Computed values

[PBEsol on HSE06 geometries] baddeleyite (zirconia), Be incorporated on the Zr sublattice, charge -1, spin 1/2, about C1 symmetry, nucleus: Zr with 7 O at 2.05 to 2.21 Å, 2.2 Å from the atom with the most spin (remark: this charge is never the stable one; the isotropic part is numerically unsure by about 3 MHz; the isotropic part lacks core polarization): isotropic hyperfine parameter a for zirconium-91 = 11.3 MHz